Computed values

Nb adatom on bare AlN(10-10) | r2SCAN+rVV10 (remark: this method missed its lab check on metal adatoms; functionals disagree on its spin) | adsorption energy from the free atom (negative if bound): -3.731 eV